Computed values

RPBE//r2SCAN+rVV10 gives the removal of one surface atom as SiCl4(g) on Si(111):Cl with one Cl on every top-layer Si atom, plus 1.7 adsorbed Cl per nm² (cell area 1.15 nm²) (remark: not checked against measurements; a rebuilt layer, which a real surface needn't reach; an upper bound) an E_removal (easiest site found, any ligands from the surface) of -0.61 eV. DFT-LDA gives a 5-layer stack of MoSe2 in AbA BcB AbA BcB AbA stacking (sites lettered from the bottom, anions in capitals) (remark: not checked against measurements) a fixed lattice constant (a = a_monolayer) of 3.244 Å, a potential step (top vacuum minus bottom vacuum) of 0.0 mV and a vertical 2D polarization (up is positive) of 0.000 pC/m. harmonic transition-state theory on rev-vdW-DF2 predicts that the dissociation step *CH3C(O)2CHC(CH3)O → *CH3C(CH)O + *CH3C(O)O on the (0001) facet of Co (remark: this method missed its lab check on barriers) has a 200 °C forward rate constant, log10(k/s⁻¹) of 9.6, a 300 °C forward rate constant, log10(k/s⁻¹) of 10.3, a 400 °C forward rate constant, log10(k/s⁻¹) of 10.7 and a log10 of the reverse reaction rate per site in s⁻¹ at unit coverages and 300 °C of 2.0. DFT-LDA predicts that planar-constrained hexagonal h-AlN with 8.33% of the cations replaced by Lu (fully relaxed, single Al44Lu4N48 SQS) (remark: not checked against measurements) has a lattice constant a of 3.326 Å and a c of 4.171 Å. LDA on r2SCAN+rVV10 geometries predicts that a shorted capacitor of polar (Pca21) Hf0.5Zr0.5O2 (111) between Ru(0001) electrodes (6 cation planes thick, ordered alloy, hcp Ru strained to fit the film, abrupt single-domain model, polarization counted from cubic fluorite, with 1/2 O removed for each outermost cation at its top interface, polarized toward the top interface) (remark: not checked against measurements) has an internal electric field along the film normal (positive along the polarization) of -1.0 MV/cm. ωB97X-D3(BJ) gives gaseous AlCl2(SMe)⁺ (doublet, cation of: dichloro(methanethiolato)aluminium) a ZPE of 1.139 eV, a lowest harmonic vibrational frequency of 20 1/cm and an ω_max (harmonic) of 3204 1/cm. TASK on r2SCAN geometries predicts that In2O3 (Ia-3) at a substitutional Si doping level of 1.9×10²¹/cm³ (6.25% of In positions) (neutral dopant in a periodic supercell, site coordinated by 6 O, undoped r2SCAN lattice parameters, site symmetry -3, without SOC) (remark: not checked against measurements; another form is close in energy, and other methods may prefer it) has a number of conduction electrons per impurity atom of 1. ωB97M-V//ωB97X-D3(BJ) predicts that gaseous InH (name: indium monohydride) (remark: not checked against measurements) has a vertical ionization energy of 8.04 eV, a first adiabatic ionization energy of 8.02 eV, a vertical first electron affinity of 0.24 eV, an electron affinity (adiabatic) of 0.26 eV and an E(neutral) − E(anion) at the anion's equilibrium geometry of 0.25 eV. harmonic transition-state theory on rev-vdW-DF2 gives the reaction MoH2Cp2* → MoHCp2* + H* on Mo(110) precovered with 1.1 (Cp) per nm² (1.75 nm² cell) (remark: this method missed its lab check on clean surfaces' barriers; the barrier may be far too high, as the path may not begin at the reactant's lowest pose; only an estimate, as no saddle converged; may be too fast, as any rise to the separated fragments isn't counted) a log10 of the reactive sticking probability at 300 °C, assuming no blocking by the layer of 0.0. a collision-limit estimate on r2SCAN-D4//PBE0-D3(BJ) with Lindemann falloff predicts that the gas-phase reaction NH2CH2CH2NH2 → 2 CH2NH2 (remark: not checked against measurements) has an upper bound on the rate constant as log10(k/s⁻¹), 300 °C, 100 Pa N2 of -6.4. HISS predicts that S on O's site in InGaZnO4 (space group P2/m) (with its cations ordered, on the O site with 2 Ga + 2 Zn neighbours at a mean 2.03 Å, net spin 1 μB at charge +1 and 0 μB at charge 0, in a metastable form at charge 0) (remark: one charge is never the lowest (negative U); such values missed their lab check) has an emission bandwidth at 0 K for electron capture by a center of charge +1 of 0.46 eV. rev-vdW-DF2 gives SiMe3(NEt2) adsorbed on bare RuO2(110) (associative (non-dissociative) adsorption at 0.85 nm⁻²) (remark: the same calculation in r2SCAN+rVV10 missed its lab check; at best metastable, as a reacted form is lower in r2SCAN+rVV10) an E_slab+ads − E_slab − E_ads,free of -1.44 eV.